Calculated properties

| formula | space group | system | theory | result |
|---|---|---|---|---|
| HfLi8O6 | R-3, no. 148 | - | DFT (PBEsol) | a-axis lattice constant 5.441 Å; lattice parameter c 15.33 Å; volumetric mass density 4.181 g/cc; mean nearest-neighbour distance 1.926 Å |
| PtHfSe4 | P2/m, no. 10 | (100)-plane biaxial strain: -2% | PET-OMat-S+D3(BJ) (machine-learned potential) | energy difference ΔE with respect to the unstrained lattice 6.100 meV atom⁻¹; half-trace of the in-plane stress tensor (compression negative) -2.152 GPa |
| ZnNa2GeO4 | Pmm2, no. 25 | - | DFT (PBEsol) | formation energy from the elements -1.56 eV per atom |
| Sn2S3Se | Pmc2_1, no. 26 | -1% strain applied along the [010] axis | PBE+D3(BJ) | theoretical direct band gap 0.821 eV |